[DFT-r2SCAN] HoRhSn(10-10) slab (P-62m): work function = 3.63 eV